Formula; Symmetry; Functional; Remark; Result
LaNi5P2; Immm; r2SCAN; -; "occupation n_5d per La atom 2.4; occupied La 5d band center relative to the Fermi level -3.10 eV; occupation n_4f per La atom 0.2; occupied La 4f band center relative to the Fermi level -2.18 eV; occupation n_3d per Ni atom 8.8; occupied Ni 3d band center relative to the Fermi level -2.16 eV"
SrMgPd2Ga; I-4m2; r2SCAN; -; ρλ product along the least favorable axis 19.8 ×10⁻¹⁶ Ω m²
Sc2Ir5AlSi2; P4/mbm; r2SCAN; -; "density of states at the Fermi energy including spin-orbit interaction 0.27 per eV per atom; E_coh with spin-orbit coupling 6.27 eV atom⁻¹"
ScCo2BC; Cmcm; r2SCAN; -; "absorptive part of the interband relative permittivity at 3 eV 13; absorptive part of the interband relative permittivity at 5 eV 8.4"
ZnGa2Se3S; P1; r2SCAN; -; "electron density-of-states effective mass 0.19 m0; 300 K effective density of conduction-band states NC 2.1e+18 cm⁻³; energy difference between the first and second conduction bands 1.01 eV; hole effective mass 0.80 m0; hole DOS mass mdh 2.3 m0; Nv at 300 K 8.5e+19 cm⁻³"
Zr2NiIr; Pmn2_1; r2SCAN; -; ρλ product along the least favorable axis 16.1 ×10⁻¹⁶ Ω m²
AgNb14O36; Immm; HSE06; -; "size of the largest magnetic moment inside any silver atomic sphere 0.38 μ_B; size of the largest magnetic moment inside any oxygen atomic sphere 0.30 μ_B"
AgIn4SnSe8; R3m; r2SCAN+rVV10; -; electronic DOS at the Fermi energy 0.18 per eV per atom
PdCu4Zn5; P4/mmm; r2SCAN; metallic, and in good metals electrons carry most of the heat; "Pugh's ratio B/G 4.13; longitudinal wave velocity 4.53 km s⁻¹; transverse speed of sound 1.94 km s⁻¹; average sound speed v_avg 2.19 km s⁻¹; Debye temp. 279 K; minimum lattice thermal conductivity 0.86 W/m-K"
AmI2·2H2O; C2/c; r2SCAN; -; "E above hull 17 meV per atom; atomisation energy per atom 3.46 eV atom⁻¹; ρ 5.55 g cm⁻³; formation enthalpy with spin-orbit coupling -1.226 eV atom⁻¹"
tokyoite (Ba2MnV2O8(OH)); -; HSE06; -; calculated band-gap energy 2.40 eV
SrNi2Ga9; P6/mmm; r2SCAN; -; "Sr-4d N(EF) per eV per Sr atom 0.27; Ni-3d N(EF) per eV per Ni atom 0.44; Ga-4s N(EF) per eV per Ga atom 0.13; Ga-4p N(EF) per eV per Ga atom 0.18"
ScNb2Ru3; P4/mmm; r2SCAN; -; "C11 323 GPa; C12 152 GPa; C13 151 GPa; C33 321 GPa; C44 75.7 GPa; C66 78.9 GPa"
PuAl2; Fd-3m; r2SCAN; -; electronic DOS at the Fermi energy 0.64 per eV per atom
NaAg2CuCl6; P1; r2SCAN+U; -; "average net Bader charge per Na atom 0.89 e; average net Bader charge per Ag atom 0.75 e; average net Bader charge per Cu atom 1.02 e; average net Bader charge per Cl atom -0.57 e"
K3Re2OBr10; I422; HSE06; -; "size of the largest magnetic moment inside any rhenium atomic sphere 0.95 μ_B; size of the largest magnetic moment inside any oxygen atomic sphere 0.15 μ_B"
LaMgPd2Al; I-4m2; r2SCAN; -; "shear modulus G 19.1 GPa; Young's modulus (Y) 53.5 GPa; Poisson's coefficient ν 0.40; ρ 6.51 g cm⁻³; hydrostatic bulk modulus 87.9 GPa; universal anisotropy index A^U 0.11"
ceria (CeO2); Fm-3m; r2SCAN; -; "electron density-of-states effective mass 20 m0; 300 K effective density of conduction-band states NC 2.3e+21 cm⁻³; energy difference between the first and second conduction bands 0.08 eV; hole effective mass 1.5 m0; hole DOS mass mdh 7.9 m0; Nv at 300 K 5.6e+20 cm⁻³"
CaCuGa2Al; I-4m2; r2SCAN; -; "occupation n_3p per Al atom 2.3; occupied Al 3p band center relative to the Fermi level -3.53 eV"
Sc2FeAl3; R-3m; r2SCAN; -; "real part of the relative permittivity at 633 nm 0.47; ε2 at 633 nm 16"
BaAu2Zn5; Immm; r2SCAN; metallic, and in good metals electrons carry most of the heat; "Pugh's ratio B/G 3.13; longitudinal wave velocity 3.24 km s⁻¹; transverse speed of sound 1.53 km s⁻¹; average sound speed v_avg 1.73 km s⁻¹; Debye temp. 189 K; minimum lattice thermal conductivity 0.48 W/m-K"
Cs3AcU2Te6; C2/m; r2SCAN+rVV10; -; on-site magnetic moment m_U 2.84 μ_B
KTP-type rubidium titanyl phosphate; -; r2SCAN; -; formation energy -2.85 eV atom⁻¹
SrIr2Si2; P4/nmm; r2SCAN; -; "EFG Vzz (Sr) 1.98 ×10²¹ V/m²; electric field gradient asymmetry η at the strontium nucleus 0.00; magnitude of the Sr quadrupole coupling constant 14.6 MHz; highest NQR transition frequency for Sr 2.43 MHz"